Simulation summary

According to DFT (PBEsol), YGaSn [P6̄2m] has a density of states within about 0.2 eV of the Fermi level of 0.400 states/eV per atom.
At the PBE+D3(BJ) level, ordered Ge₀.₅Si₀.₅PCl [Pmm2] shows a density of states within about 0.2 eV of the Fermi level of 0.387 states/eV per atom.
According to DFT (PBEsol), LiAu₆Cd [P4/mmm] (sheared by +4.5% between the [110] and [001] axes) (remark: doubtful) has a density of states within about 0.2 eV of the Fermi level of 0.292 states/eV per atom.
At the AM05 level, B20 MnSi [P213] shows a density of states within about 0.2 eV of the Fermi level of 0.702 states/eV per atom, a spin polarisation near the Fermi level of -39.91 % and a largest spin moment on one atom of 0.995 μB. In the lab, it shows an ordered moment of 0.4 μB (cubic B20, for Mn, helimagnetic ordered state).
At the optB86b-vdW level, CdAs [P63/mmc] shows a density of states within about 0.2 eV of the Fermi level of 0.577 states/eV per atom and a mean Fermi velocity of 7.599 10⁵ m/s.
At the WC level, a two-dimensional crystal of NbSSe shows a density of states within about 0.2 eV of the Fermi level of 0.893 states/eV per atom.
According to DFT (PBE), L12 NbIr₃ (at a pressure of 7.5 GPa) has a density of states within about 0.2 eV of the Fermi level of 0.388 states/eV per atom and a mean Fermi velocity of 6.138 10⁵ m/s.
According to DFT-LDA, Ta2Nb3P5 [C2/m] has a density of states within about 0.2 eV of the Fermi level of 0.665 states/eV per atom.
According to DFT (r2SCAN), Sr₂CuCl₄I₂ [I4/mmm] has a density of states within about 0.2 eV of the Fermi level of 0.474 states/eV per atom.
At the DFT (PBEsol) level, KYIn₂Sb₂ [Pmm2] (at a pressure of 3 GPa) (remark: doubtful) shows a density of states within about 0.2 eV of the Fermi level of 0.263 states/eV per atom.
At the DFT (PBE) level, B2 W₀.₅Mo₀.₅ shows a density of states within about 0.2 eV of the Fermi level of 0.542 states/eV per atom, a shear modulus (Hill average) of 134.1 GPa, a Young's modulus (Hill average) of 347.4 GPa, an energy relative to the Cmme structure of -17.43 meV/atom, a Poisson's ratio (Hill average) of 0.296 and a longitudinal speed of sound in a polycrystal of 5.637 km/s.
According to DFT (r2SCAN), TiTaRuAl [Pmmm] has a density of states within about 0.2 eV of the Fermi level of 0.804 states/eV per atom and a mean Fermi velocity of 4.012 10⁵ m/s.